- Pt5PdCu6 [P2/m, no. 10]: DFT-PBEsol electronic density of states near the Fermi level (within about 0.4 eV) 1.051 states/eV per atom
- Ca2Pt2Pd2P3 [I-4m2, no. 119], (100) surface plane, thickness t = 6.1 Å: optB88-vdW vacuum work function 4.36 eV